Calculated properties

| compound | space group | system | functional | remark | result |
|---|---|---|---|---|---|
| Y₃O₄Br | Cmcm, orthorhombic | O-site vacancy, Wyckoff 4c, x = 0, y = 0.57, z = 0.25 | DD-RSH-CAM | - | ε(1-/2-) − E_v 7.02 eV; E_c − ε(1-/2-) 0.17 eV |
| CdAl4As4Se | R3m | Al vacancy, site 3a at 0 0 0.59, in the growth that favours it most | r2SCAN with HSE06 band edges | further charges may be stable | defect formation energy at the valence band maximum (q = +1) 2.44 eV; defect formation energy at the valence band maximum (q = 0) 2.99 eV; defect formation energy at the valence band maximum (q = -1) 3.73 eV; defect formation energy at the valence band maximum (q = -2) 4.54 eV; defect formation energy at the valence band maximum (q = -3) 6.15 eV |
| WCo₃(10-11) | P-6m2, hexagonal | terminated by Co over Co and W | DFT (r2SCAN) | - | electron work function 4.8 eV |
| SrMgSbF(1 0 0) | P4/nmm, tetragonal | terminated by SrMgSbF over SrMgSbF, from the bulk band edges | hybrid DFT (HSE06) | - | E_vac − E_VBM 4.1 eV |
| RuIr₃O₈ | Immm, orthorhombic | neutral Ru-site vacancy, μ_Ru at the Ru-rich limit | DFT (r2SCAN) | - | formation energy before relaxation 5.61 eV |
| (Co₀.₇₅Rh₀.₂₅)₂MnSn | Fm-3m, cubic | random alloy | DFT (r2SCAN) | - | average magnitude of the local Co spin moment (atomic spheres) 1.21 μ_B; average magnitude of the local Rh spin moment (atomic spheres) 0.21 μ_B; average magnitude of the local Mn spin moment (atomic spheres) 3.54 μ_B; average magnitude of the local Sn spin moment (atomic spheres) 0.05 μ_B |
| orthorhombic CsReO₄(1 0 1) | - | terminated by O over O, Re, O, ReO₂, 2 O and Cs, from the bulk band edges | DFT (r2SCAN) | - | EA 4.0 eV |
| pyrite-type PtP₂ | Pa-3, cubic | As substituting for P, at the chemical potential limit most favorable to the defect | r2SCAN with HSE06 band edges | - | defect formation energy at the valence band maximum (q = 0) 0.18 eV |
| GdVO₄ | I4₁/amd, tetragonal | Gd diffusion via vacancies, ion charge: 3, path: the easiest | r2SCAN on a learned potential's paths | - | diffusion barrier 2.45 eV |
| tetragonal double perovskite Sr₂CaWO₆ | - | Sr-on-Ca antisite defect | hybrid DFT (HSE06) | The perfect crystal gains by a distortion that a defect or a carrier set off in another calculation, so it is probably unstable at 0 K, and these numbers are for the undistorted form | ε(1+/0) − E_v 1.06 eV; E_c − ε(1+/0) 3.47 eV |
| SrPt2Ge2 | P4/nmm | (101) surface, ending in half a plane of Sr over PtGe | DFT (r2SCAN) | - | surface energy σ 1.0 J m-2 |
| Y₂NiPt₃Ge₄(0 0 1) | P-4m2, tetragonal | terminated by Y over Ge and, on the other side, terminated by Pt over 2 Ge | DFT (r2SCAN) | - | averaged surface energy E_surf 1.59 J m-2; mean direction-averaged surface stress (tensile positive) -0.1 N/m |
| RbNdMo₂O₈ | Pbcn, orthorhombic | Nd-on-Mo antisite defect, at the chemical potential limit most favorable to the defect | r2SCAN with HSE06 band edges | - | defect formation energy at the valence band maximum (q = +3) 0.32 eV; defect formation energy at the valence band maximum (q = +2) 1.09 eV; defect formation energy at the valence band maximum (q = +1) 2.56 eV; defect formation energy at the valence band maximum (q = 0) 4.14 eV; defect formation energy at the valence band maximum (q = -1) 7.20 eV; defect formation energy at the valence band maximum (q = -2) 10.53 eV |
| K3MnCrO8 | R3m | (11-20) surface, ending in 2 O over K3MnCrO4, from the bulk band edges | hybrid DFT (HSE06) | - | EA 5.5 eV |
| monoclinic Dy₂O₃ | C2/m, monoclinic | Nd substituting for Dy, 4i position, fractional coordinates 0.14, 0, 0.49 | r2SCAN with HSE06 band edges | further charges may be stable | emission FWHM at 300 K for electron capture in charge state +1 0.64 eV |
| In2O(PO4) | P-1 | (10-2) surface, ending in O over O and O, from the bulk band edges | hybrid DFT (HSE06) | - | EA 3.7 eV |